Calculated properties

1T-iron ditelluride by r2SCAN+rVV10 -> ρ_calc 7.01 g/cc, energy relative to the most stable decomposition products 70 meV atom⁻¹, cohesive energy of the solid 3.34 eV per atom, D(E_F) 0.60 per eV per atom; vs experimental value: FeTe2 (Pnnm): cohesive energy = 3.02 eV per atom (atomization enthalpy at 298 K, from formation enthalpy); FeTe2 (frohbergite, Pnnm): density = 8.094 g/cm³ (X-ray)
orthorhombic Pt4Au5P (Cmmm) by DFT (r2SCAN) -> cell volume per atom 16.4 Å3/atom
monoclinic CuGa3O6 (C2/m) by DFT (r2SCAN) -> enthalpy of formation -1.62 eV per atom
MnSc2O4 (Fd-3m) by r2SCAN+U -> stabilization energy of the most stable spin configuration found, collinear or not, relative to the trial's own configuration 0.0 meV per magnetic atom, non-collinear energy gain ΔE at fixed cell and atomic positions 0.0 meV per magnetic atom, energy lowering from the most stable collinear to a non-collinear spin structure 0.0 meV per magnetic atom, noncoplanar stabilization energy relative to the most stable coplanar or collinear spin configuration 0.0 meV per magnetic atom, E_FM − E_min (minimum over collinear and non-collinear orders) 6 meV per magnetic atom, magnetisation with non-collinear order allowed 0.00 T
tetragonal Zr2Ta2Mn3 (I4/mmm) by DFT (r2SCAN) -> maximum on-site magnetic moment 3.17 Bohr magnetons, magnetisation μ_0M 0.00 T, absolute spin polarisation at the Fermi level 0.00 %
orthorhombic KMoO2(PO4) (Fddd) by r2SCAN+rVV10 -> enthalpy of formation -2.35 eV per atom
monoclinic Fe2MoO6 (Pm) by r2SCAN+U -> maximum on-site magnetic moment 3.84 Bohr magnetons, magnetisation μ_0M 0.00 T, energy by which FM order is favored over the best competing order -200.2 meV per magnetic atom
FrK2As (Fm-3m) by DFT (PBEsol) -> cell volume per atom 35.7 Å3/atom